First-principles data

Compound  System  Method  Remark  -1/-2 CTL referenced to the VBM of amorphous Al<sub>2</sub>O<sub>3</sub> [eV]
vacant O site near the boundary between non-crystalline Al<sub>2</sub>O<sub>3</sub> and non-crystalline SiO<sub>2</sub>  a-Al<sub>2</sub>O<sub>3</sub> side of interface 1, d = 2.6 Å  TASK  one site in one model; a metastable level in HSE06; includes a wider rearrangement of the stack; the same calculation in HSE06 missed its lab check  4.51